Computed values

Cs2SrCdBi2 [No. 115]
functional: PBEsol+D3
E_form: -0.6 eV per atom

VZrS3Te [No. 156]
functional: HSE06+D3(BJ)
E_form: -1.3 eV per atom

Al4P3As [Pmm2]
functional: LAK
remark: doubtful: it includes the strain energy of another functional's geometry
E_form: -0.7 eV per atom

In3SbSe2 [No. 139]
functional: PBEsol
E_form: -0.3 eV per atom